With r²SCAN, we obtain for strontium digallide (SrGa₂) (space group P6/mmm) an elastic stiffness constant C11 of 119 GPa, an elastic stiffness constant C12 of 28.2 GPa, an elastic stiffness constant C13 of 16.5 GPa, an elastic stiffness constant C33 of 79.8 GPa and an elastic stiffness constant C44 of 29.0 GPa. With r2SCAN+U, we obtain for CrNiBiO₅ (space group P1̄) an elastic stiffness constant C45 of 20.6 GPa, an elastic stiffness constant C46 of 1.3 GPa and an elastic stiffness constant C56 of 6.3 GPa. With r2SCAN+U, we obtain for LiFeP3O9 (space group P212121) an elastic stiffness constant C44 of 24.1 GPa, an elastic stiffness constant C55 of 40.9 GPa and an elastic stiffness constant C66 of 52.8 GPa. With r2SCAN+rVV10, we obtain for C₁₂H₈CuN₈NiO₄ (space group C2/c) an elastic stiffness constant C44 of 6.6 GPa, an elastic stiffness constant C55 of 12.4 GPa, an elastic stiffness constant C66 of 38.0 GPa, an elastic stiffness constant C15 of -17.3 GPa, an elastic stiffness constant C25 of -5.5 GPa and an elastic stiffness constant C35 of -6.4 GPa. With r²SCAN, we obtain for ZnPO₃F (space group P1̄) an elastic stiffness constant C45 of -3.0 GPa, an elastic stiffness constant C46 of 2.6 GPa and an elastic stiffness constant C56 of -4.5 GPa. Calculations on Zr3RhPtAuZn3 (space group P-6) with r²SCAN yield an elastic stiffness constant C11 of 232 GPa, an elastic stiffness constant C12 of 113 GPa, an elastic stiffness constant C13 of 123 GPa, an elastic stiffness constant C33 of 172 GPa and an elastic stiffness constant C44 of 68.2 GPa. With r²SCAN, we obtain for ZnMo₂Hf₃ (space group Cmmm) an elastic stiffness constant C44 of 61.7 GPa, an elastic stiffness constant C55 of 58.3 GPa and an elastic stiffness constant C66 of 56.0 GPa. Calculations on silver(II) fluoride (AgF₂) (space group Pbcn) with r2SCAN+rVV10 yield an elastic stiffness constant C11 of 65.2 GPa, an elastic stiffness constant C12 of 31.1 GPa, an elastic stiffness constant C13 of 34.3 GPa, an elastic stiffness constant C22 of 38.2 GPa, an elastic stiffness constant C23 of 38.4 GPa and an elastic stiffness constant C33 of 124 GPa. With r²SCAN, we obtain for LaMgAg2 (space group R-3m) an elastic stiffness constant C11 of 94.4 GPa, an elastic stiffness constant C12 of 45.6 GPa, an elastic stiffness constant C13 of 44.9 GPa, an elastic stiffness constant C33 of 59.5 GPa, an elastic stiffness constant C44 of 23.3 GPa and an elastic stiffness constant C14 of 4.1 GPa. With r2SCAN+rVV10, we obtain for C₂₀H₁₇ClN₂O₄ (space group P1) an elastic stiffness constant C45 of 2.8 GPa, an elastic stiffness constant C46 of -0.9 GPa and an elastic stiffness constant C56 of -4.3 GPa. Calculations on iron(III) hydrogen pyrophosphate (FeHP₂O₇) (space group P2₁/c) with r2SCAN+U yield an elastic stiffness constant C44 of 41.5 GPa, an elastic stiffness constant C55 of 31.9 GPa, an elastic stiffness constant C66 of 38.0 GPa, an elastic stiffness constant C15 of 0.0 GPa, an elastic stiffness constant C25 of 4.5 GPa and an elastic stiffness constant C35 of 2.7 GPa. Calculations on In₂Ir₃La₅ (space group I2₁3) with r²SCAN yield an elastic stiffness constant C11 of 104 GPa, an elastic stiffness constant C12 of 55.3 GPa and an elastic stiffness constant C44 of 13.5 GPa.